Computed values

compound  space group  system  functional  result
Hf3Zr3GaBi2  P-62m  -  WC  mean density of states in a window of roughly ±0.2 eV centred on EF 0.382 states/eV per atom
Ir8Te5S7  P1, No. 1  -  HSE06  theoretical min. direct gap 0.588 eV; median optical excitation energy 3.190 eV
ReTiSe4  Cmmm, No. 65  -  PBEsol  mean density of states in a window of roughly ±0.2 eV centred on EF 0.741 states/eV per atom
Cu3Fe2Co  Pm, No. 6  at 6 GPa  r2SCAN  mean density of states in a window of roughly ±0.2 eV centred on EF 0.521 states/eV per atom; spin polarization ratio near the Fermi energy -43.62 %; maximum local spin moment 2.720 μ_B